Compound & System & Functional & Remark & Average static electronic dipole polarizability [Å³] \\
\hline
gaseous Ni(CO)3(CNMe) & name: tricarbonyl(methyl isocyanide)nickel & ωB97M-V without VV10//ωB97X-D3(BJ) & not checked against measurements & 16.3 \\